1. ZrNbO4F (P222_1, #17), S_{O} (next to 1 Nb), substitution level 1/16: DD-PBE0 calculated widest band gap in the vicinity of the Fermi level 3.819 eV, calculated HOMO-LUMO energy gap ΔE_HL 3.819 eV
2. CsCuZrSe3 (Cmcm, #63), neutral Vac_{Zr}, 36 atoms/cell: B1WC calculated widest band gap in the vicinity of the Fermi level 0.656 eV, highest spin moment of any atom 0.000 μB
3. In2Ga6Se7S (P3m1), As substituting for Se (site 3 of 7), 1 in 21: HLE16 calculated widest band gap in the vicinity of the Fermi level 0.766 eV, calculated HOMO-LUMO energy gap ΔE_HL 0.120 eV
4. GeS2 (I-42d, #122), Nb_{Ge}, substitution level 1/10: HSE06 (remark: doubtful) calculated widest band gap in the vicinity of the Fermi level 1.671 eV [experiment: undoped GeS2 (phase not stated): band gap 3.4 eV]
5. 2H-SnS2 (P-3m1): LDA calculated widest band gap in the vicinity of the Fermi level 1.207 eV, calculated HOMO-LUMO energy gap ΔE_HL 1.207 eV [experiment: band gap 2.2 eV (2H, indirect)]
6. stannite Cu2CdSiTe4 (I-42m): RS-DDH calculated widest band gap in the vicinity of the Fermi level 1.048 eV, calculated HOMO-LUMO energy gap ΔE_HL 1.048 eV
7. CaBi2O6 (P-31m, #162), neutral Vac_{Bi}, 27 atoms/cell: HSE06 (remark: doubtful) calculated widest band gap in the vicinity of the Fermi level 1.104 eV
8. BiNO4 (Aem2, #39): DD-r2SCANH calculated widest band gap in the vicinity of the Fermi level 5.163 eV, calculated HOMO-LUMO energy gap ΔE_HL 5.163 eV
9. ZrTiGe2O8 (P2, #3), Pd_{Ge} (site 1 of 2), substitution level 1/4: TM calculated widest band gap in the vicinity of the Fermi level 1.941 eV, calculated HOMO-LUMO energy gap ΔE_HL 1.941 eV
10. rhombohedral BaBiO3 (R-3), Sr substituting for Bi (site 2 of 2), 1 in 8: optB86b-vdW calculated widest band gap in the vicinity of the Fermi level 0.254 eV, calculated HOMO-LUMO energy gap ΔE_HL 0.000 eV
11. BaCaZnSe3 (Cmcm, #63): TPSSh calculated widest band gap in the vicinity of the Fermi level 2.563 eV, calculated HOMO-LUMO energy gap ΔE_HL 2.563 eV
12. stannite Cu2ZnSiS4 (I-42m), Te substituting for S, 1 in 16: HSE12 calculated widest band gap in the vicinity of the Fermi level 2.408 eV, calculated HOMO-LUMO energy gap ΔE_HL 2.408 eV [experiment: undoped Cu2ZnSiS4 (orthorhombic wurtz-stannite, Pmn21): optical gap 3.25 eV (optical band edge)]